DFT results

ErPd3S4 (Pm-3n)
functional: r²SCAN
superconducting Tc at mu* = 0.10 in the absence of 4f moments: 3.1 K
superconducting Tc at mu* = 0.16 in the absence of 4f moments: 1.4 K